Simulation summary

Formula	Case	Functional	Remark	Solution energy per dysprosium atom from bixbyite Dy2O3, releasing monoclinic ZrO2 [eV per Dy]	ΔE_vac(doped) − ΔE_vac(undoped) with ΔE_vac taken as dopant-side face minus far face [eV]
substrate-free ZrO2 film with a thickness of 6 cation layers, cut parallel to the (100) plane of the polar Pca21 crystal	polar axis along c, 1×2 supercell, clean surfaces, 2 Dy substituting for Zr in the second cation layer, 1 O vacancy, both per 51 Å² supercell	LDA on r2SCAN+rVV10 geometries	not checked against measurements; the doped film is only metastable	0.290	-0.35